[r²SCAN] SrLaZnRuO6 [F-43m, cubic]: ρ = 6.62 g cm⁻³, formation energy with respect to competing phases = 48 meV atom⁻¹, cohesive energy Ec = 5.40 eV/atom
[r²SCAN+rVV10] orthorhombic zinc silicon nitride [Pna21, orthorhombic]: ρ = 4.94 g cm⁻³, formation energy with respect to competing phases = -212 meV atom⁻¹, cohesive energy Ec = 5.05 eV/atom
[r²SCAN+rVV10] Cr2VTe4 [C2/m, monoclinic]: ρ = 6.43 g cm⁻³, formation energy with respect to competing phases = 3 meV atom⁻¹, cohesive energy Ec = 3.71 eV/atom, DOS at the Fermi level = 0.37 per eV per atom
[r²SCAN+U] MgTi2O5 [C2/c]: ρ = 3.93 g cm⁻³, formation energy with respect to competing phases = 22 meV atom⁻¹; vs experimental value: MgTi2O5 (Cmcm): density 3.58 g/cm³
[r²SCAN] CuGa5S8 [P-42m, tetragonal]: ρ = 3.85 g cm⁻³, formation energy with respect to competing phases = 6 meV atom⁻¹, cohesive energy Ec = 3.76 eV/atom
[r²SCAN] K2Sr(SO4)2 (potassium strontium sulfate) [C2, monoclinic]: ρ = 3.32 g cm⁻³, formation energy with respect to competing phases = -12 meV atom⁻¹, cohesive energy Ec = 4.68 eV/atom; vs experimental value: K2Sr(SO4)2 (kalistrontite, R-3m): density 3.2 g/cm³
[r²SCAN] MoGeSi [I4mm, tetragonal]: ρ = 7.67 g cm⁻³, formation energy with respect to competing phases = 58 meV atom⁻¹, cohesive energy Ec = 4.98 eV/atom, DOS at the Fermi level = 0.07 per eV per atom
[r²SCAN] DyNi4Si [Cmmm, orthorhombic]: ρ = 8.91 g cm⁻³, formation energy with respect to competing phases = -58 meV atom⁻¹, DOS at the Fermi level = 0.58 per eV per atom
[r²SCAN+rVV10] BaMgCl4 [I41/a, tetragonal]: ρ = 2.97 g cm⁻³, cohesive energy Ec = 4.14 eV/atom
[r²SCAN+rVV10] Cs2SmF5 [Pnma, orthorhombic]: ρ = 5.01 g cm⁻³, formation energy with respect to competing phases = 47 meV atom⁻¹
[r²SCAN] Ag2Se (disilver selenide) [Pnma, orthorhombic]: ρ = 8.00 g cm⁻³, formation energy with respect to competing phases = 9 meV atom⁻¹, cohesive energy Ec = 2.88 eV/atom; vs experimental value: Ag2Se (P212121): density 8 g/cm³, cohesive energy 2.91 eV per atom (heats of formation)
[r²SCAN] AlV3O9 [C2/c]: ρ = 2.84 g cm⁻³, formation energy with respect to competing phases = 7 meV atom⁻¹, cohesive energy Ec = 5.97 eV/atom
[r²SCAN] K2Mg3SiP4 [Ibam, orthorhombic]: ρ = 2.07 g cm⁻³, formation energy with respect to competing phases = 8 meV atom⁻¹, cohesive energy Ec = 3.22 eV/atom
[r²SCAN+rVV10] BaCa2MgSi2O8 [P-3, trigonal]: ρ = 4.13 g cm⁻³, formation energy with respect to competing phases = -18 meV atom⁻¹, cohesive energy Ec = 6.25 eV/atom
[r²SCAN+rVV10] KInSe2 [I-42d, tetragonal]: ρ = 4.11 g cm⁻³, formation energy with respect to competing phases = 52 meV atom⁻¹, cohesive energy Ec = 3.30 eV/atom
[r²SCAN+rVV10] PtSiSb [Pbca, orthorhombic]: ρ = 9.88 g cm⁻³, formation energy with respect to competing phases = -24 meV atom⁻¹, cohesive energy Ec = 5.10 eV/atom
[r²SCAN] Cd4ZnS5 [R3m, rhombohedral]: ρ = 4.64 g cm⁻³, formation energy with respect to competing phases = 24 meV atom⁻¹, cohesive energy Ec = 2.87 eV/atom
[r²SCAN+U] KCu2Mg2V3O12 [C2/c, monoclinic]: ρ = 3.78 g cm⁻³, formation energy with respect to competing phases = 13 meV atom⁻¹
[r²SCAN] Fe3B4 [Immm, orthorhombic]: ρ = 6.46 g cm⁻³, formation energy with respect to competing phases = 72 meV atom⁻¹, cohesive energy Ec = 5.69 eV/atom, DOS at the Fermi level = 0.26 per eV per atom
[r²SCAN] TbB2C2 [P4/mbm, tetragonal]: ρ = 6.62 g cm⁻³, formation energy with respect to competing phases = -58 meV atom⁻¹, DOS at the Fermi level = 0.18 per eV per atom
[r²SCAN] C14 Laves phase NbFe2: ρ = 8.28 g cm⁻³, formation energy with respect to competing phases = 2 meV atom⁻¹, cohesive energy Ec = 5.27 eV/atom, DOS at the Fermi level = 0.89 per eV per atom
[r²SCAN] Cs2ZrSe3 [Cmcm, orthorhombic]: ρ = 4.32 g cm⁻³, formation energy with respect to competing phases = -72 meV atom⁻¹, cohesive energy Ec = 4.08 eV/atom
[r²SCAN] HoMn2 [P63/mmc]: ρ = 7.73 g cm⁻³, formation energy with respect to competing phases = 11 meV atom⁻¹, DOS at the Fermi level = 0.77 per eV per atom
[r²SCAN] Y2PS [R-3m, rhombohedral]: ρ = 4.53 g cm⁻³, formation energy with respect to competing phases = -5 meV atom⁻¹, DOS at the Fermi level = 0.31 per eV per atom